DFT results

- Sc3RuAg2 in P4/mmm, No. 123, neutral vacant scandium site (14-fold site), 24-atom cell, from the pure elements: HSE (remark: doubtful: it includes the strain energy of another functional's geometry) formation energy 1.86 eV
- In2GaP3 in Pmn21, neutral Ga vacancy, 24-atom cell, from the pure elements: WC formation energy 3.35 eV